Computed values

| formula | symmetry | theory | result |
|---|---|---|---|
| Ag2As2O7 | #12 | DFT (r2SCAN) | mean Bader effective charge QB of Ag 1.13 e; mean Bader effective charge QB of As 2.85 e; mean Bader effective charge QB of O -1.14 e |
| Zr6Fe2Ag | #71 | DFT (r2SCAN) | formation enthalpy 0.04 eV/atom |
| C8H6CdClN3O3S | #4 | r2SCAN+rVV10 | effective electron mass in the b direction 8.6 mₑ; effective electron mass at 12° to the a* axis 30 mₑ |
| Ti6NbRu5 | Immm | DFT (r2SCAN) | mean interband ε″ (800–2500 nm) 27 |